DFT results

crystal  space group  case  theory  result
rhombohedral Pd$_{2}$Se$_{3}$  R$\bar{3}$m, No. 166  pressure: 1 GPa  r2SCAN  mean density of states in a window of roughly ±0.2 eV centred on E$_{F}$ 0.516 states/eV per atom
orthorhombic RuIrO$_{4}$  Cmmm, No. 65  +3% uniaxial strain parallel to [010]  OFR2  mean density of states in a window of roughly ±0.2 eV centred on E$_{F}$ 0.485 states/eV per atom; energy relative to the unstrained structure 11.89 meV atom⁻¹; uniaxial tensile stress (negative in compression) 12.03 GPa